transition-state theory on HSE06-D3(BJ)//r2SCAN+rVV10 gives the reaction W(CO)6 → W(CO)5* + CO on NH₂/NH-terminated amorphous Si₃N₄ (4.3 NH₂/nm², 4.3 NH/nm²) (10 Pa gas pressure, 1.16 nm² cell) (remark: r2SCAN+rVV10 missed its lab check on sticking probabilities; its edge-sharing tetrahedra may be unusually reactive; one patch of a glass that a learned potential made; the slab has a lower form; with estimated vibrations) an activation energy for reaction out of the adsorbed state from the Arrhenius equation at 250 °C of 1.35 eV, a log10 of the first-order rate constant for reaction of the adsorbed species, in s⁻¹, at 250 °C of -0.6, a log10(k_rev/s⁻¹) at 250 °C of 1.7 and a log10 of the probability of reaction per gas-surface collision at 250 °C of -11.6.

transition-state theory on HSE06-D3(BJ)//r2SCAN+rVV10 predicts that the reaction OH* + PhCOOH → C7H5O2* + H2O (PhCOOH = benzoic acid) on a-SiO₂ (4.1 OH/nm²) (10 Pa gas pressure, 1.45 nm² cell) (remark: r2SCAN+rVV10 missed its lab check on sticking probabilities; an unconfirmed saddle; one patch of a glass that a learned potential made; the slab has a lower form; with estimated vibrations) has an activation energy for reaction out of the adsorbed state from the Arrhenius equation at 250 °C of 1.27 eV, a log10 of the first-order rate constant for reaction of the adsorbed species, in s⁻¹, at 250 °C of 2.3, a log10(k_rev/s⁻¹) at 250 °C of 6.3 and a log10 of the probability of reaction per gas-surface collision at 250 °C of -3.1.

transition-state theory on r2SCAN+rVV10 gives the reaction HfCp(OMe)3 → C8H13HfO3* + H* (by C-H scission; HfCp(OMe)3 = (cyclopentadienyl)trimethoxohafnium) at a full inhibitor layer of bis(dimethylamino)dimethylsilane (bound by SiMe2(NMe2)2 → SiC6H17N2* + ½ H2; 1.9 per nm²) on bare Ru(0001) slab (10 Pa gas pressure, 1.57 nm² cell) (remark: not checked against measurements; an unconfirmed saddle; with estimated vibrations) an activation energy for reaction out of the adsorbed state from the Arrhenius equation at 250 °C of 0.84 eV, a log10(A / s⁻¹) for the reaction from the adsorbed state at 250 °C of 8.4, a log10 of the first-order rate constant for reaction of the adsorbed species, in s⁻¹, at 250 °C of 0.3, a log10(k_rev/s⁻¹) at 250 °C of 7.9 and a log10 of the probability of reaction per gas-surface collision at 250 °C of -11.6.

transition-state theory on optB88-vdW//r2SCAN+rVV10 predicts that the reaction O-H* + Hf(MeCp)2Me2 → O-Hf(MeCp)2Me* + CH4 (Hf(MeCp)2Me2 = dimethylbis(methylcyclopentadienyl)hafnium) on a-Al₂O₃ (7.2 OH/nm²) (10 Pa gas pressure, 2.22 nm² cell) (remark: r2SCAN+rVV10 missed its lab check on sticking probabilities; includes a surface proton's move; one patch of a glass that a learned potential made; the slab has a lower form) has an activation energy for reaction out of the adsorbed state from the Arrhenius equation at 250 °C of 0.20 eV and a log10 of the first-order rate constant for reaction of the adsorbed species, in s⁻¹, at 250 °C of 9.1.

transition-state theory on optB88-vdW//r2SCAN+rVV10 predicts that the reaction HfCp2Me2 → Hf(C5H5)2Me* + Me* (HfCp2Me2 = bis(cyclopentadienyl)dimethylhafnium) at a full inhibitor layer of (dimethylamino)trimethylsilane (bound by SiMe3(NMe2) → SiC5H14N* + ½ H2; 2.0 per nm²) on bare W(110) slab (10 Pa gas pressure, 1.48 nm² cell) (remark: not checked against measurements; the inhibitors move aside, over an unknown barrier; with estimated vibrations) has an activation energy for reaction out of the adsorbed state from the Arrhenius equation at 250 °C of 1.65 eV, a log10 of the first-order rate constant for reaction of the adsorbed species, in s⁻¹, at 250 °C of -5.8 and a log10 of the forward rate per site in s⁻¹ at 250 °C, ignoring the reverse reaction of -12.8.